At the ωB97M-V//ωB97X-D3(BJ) level, gaseous HfCl3(NC4H8) (name: trichloro(pyrrolidino)hafnium) shows a hafnium 5d content of the orbital containing the added electron in the relaxed negative ion of 63 %, a hafnium 6s content of the orbital containing the added electron in the relaxed negative ion of 18 %, a chlorine 3p content of the orbital containing the added electron in the relaxed negative ion of 8 %, a fraction of the relaxed anion's excess-electron orbital outside the occupied free-atom shells of 9 % and an rms radius of the anion orbital holding the extra electron after geometry relaxation of 1.8 Å.
According to scalar-relativistic r2SCAN, a neutral Xe atom interacting with a neutral Ir atom in vacuum (lowest electronic state found) has an energy of the highest occupied orbital at an internuclear distance of 1.5 Å of -4.90 eV, an energy of the highest occupied orbital at an internuclear distance of 1.6 Å of -4.85 eV, an energy of the highest occupied orbital at an internuclear distance of 1.8 Å of -4.82 eV, an energy of the highest occupied orbital at an internuclear distance of 2 Å of -5.01 eV, an energy of the highest occupied orbital at an internuclear distance of 2.2 Å of -4.83 eV and an energy of the highest occupied orbital at an internuclear distance of 2.4 Å of -4.53 eV.
At the harmonic transition-state theory on RPBE//rev-vdW-DF2 level, the dissociation of adsorbed MoO2I into adsorbed MoOI and O on Mo(110) (remark: the saddle has no imaginary mode on a rigid slab; an earlier saddle may be higher) shows a log₁₀(k_−1/s⁻¹), reverse step, per site with θ = 1 for each reacting adsorbate, T = 300 °C of 6.6.
According to RPBE//r2SCAN+rVV10, Si3N4(10-10) (β phase, clean surface + 2.3 adsorbed HF per nm²) (1.32 nm² cell) (remark: a rebuilt layer, which a real surface needn't reach) has a vacuum potential energy step change from the unmodified surface, relative to the deep-slab potential of -0.25 eV.
According to r2SCAN ΔSCF on r2SCAN+rVV10 geometries, an F atom (bonded to Al) of intact adsorbed AlF3 on SiO2(101) (α-cristobalite, single SiOH: 4.9 nm⁻²) (coverage 0.61 per nm²) (remark: its lab check passed, but had no case like this) has a binding energy E_b of the fluorine 1s level with respect to the vacuum level of the surface without adsorbates (calibrated to one measured line) of 691.10 eV.
At the HSE06 on r2SCAN+rVV10 geometries level, a (001) superlattice of rutile TiO2 and ZrO2 (1 and 3 cation planes in turn, stress-free, space group Cmmm) (remark: not checked against measurements) shows a theoretical E_g of 4.28 eV.
At the HSE06 level, Ru in an interstitial position (Ru(i)) in monoclinic hafnium oxide (net spin 2 μB at charge +2 and 1 μB at charge +1) (remark: the spin is unsure) shows a mass-weighted atomic displacement between the relaxed +2 and +1 charge states of 1.77 amu^½ Å and a maximum atomic displacement between charge states +2 and +1 of 0.08 Å.
According to HSE06 on r2SCAN geometries, an O atom (bonded to 1 In and 2 Ga at 1.86 to 2.14 Å) in InGaZnO4 quenched into the amorphous state at 3 K ps⁻¹ (defect-free, quenched sample 2) (remark: such values missed their lab check; a learned potential made the glass) has a ¹⁷O QCC (C_Q) of 5.80 MHz.
According to r²SCAN, interstitial C in β-Ga2O3 (C2/m) (net spin 0 μB at charge +4 and 1 μB at charge +3) (remark: one charge is never the lowest (negative U); the host also self-traps holes; from an extrapolated curve; such barriers missed their lab check, and real ones can be far lower) has a Marcus barrier for hole capture in charge state +3 of 0.01 eV.
According to LAK, alpha′-InAg3 (Pm-3m) (r2SCAN structure) has a ballistic-limit conductance per cross-sectional area, current crossing the (001) plane of 0.789 ×10¹⁵ S/m², a ballistic-limit conductance per cross-sectional area, current crossing the (110) plane of 0.843 ×10¹⁵ S/m² and a ballistic-limit conductance per cross-sectional area, current crossing the (111) plane of 0.832 ×10¹⁵ S/m².
At the r²SCAN level, As on Pt's site at the intrinsic stacking fault on (111) in Pt (Fm-3m) (remark: not checked against measurements; a lower structure may be missing; may be too low, as whole planes slid) shows an E_seg at the site nearest the fault plane, negative for binding of -0.870 eV.
According to r2SCAN-D4//ωB97X-D3(BJ), the reactant complex of the gas-phase abstraction Rh(Me-amd)(CO)2 + H → Rh(CH3NC(CH2)NCH3)(CO)2 + H2 (doublet; Me-amd: N,N'-dimethylacetamidinate) (remark: not checked against measurements) has a H − H(separated reactants) at 298 K of -122.6 kJ mol⁻¹.
According to CCSD(T)//ωB97X-D3(BJ), dissociative electron attachment to gas-phase GeCl(NH2)3 yielding Ge(NH2)3⁻ + Cl (remark: not checked against measurements) has a thermochemical threshold E_th(0 K) of 2.73 eV.
According to r2SCAN+rVV10, Te-doped tetragonal ZrO2 (P42/nmc) with 6.25% of the cation sites substituted (stress-free, one quasi-random Zr30Te2O64 cell) (remark: not checked against measurements) has a mean electronic dielectric constant of 5.22.
According to LDA, wz-Al0.67Sc0.33N with a cation-site B concentration of 8.33% (stress-free, one quasi-random Al28Sc16B4N48 cell, single domain) (remark: not checked against measurements) has an elastic modulus C11 of 299 GPa, an elastic modulus C12 of 158 GPa, an elastic modulus C13 of 131 GPa, an elastic modulus C33 of 177 GPa and an elastic modulus C44 of 98 GPa.
According to r²SCAN, a single interstitial Ru atom in a-La2O3 (charge -1, Fermi level at mid-gap, mean over cells' lowest sites) (remark: not checked against measurements; a learned potential made the glass; charge or spin leaves the guest in some cells; the glass settled further in some cells) has an E_sol (ref. bulk Ru) of 3.40 eV and an insertion energy relative to an isolated Ru atom of -2.87 eV.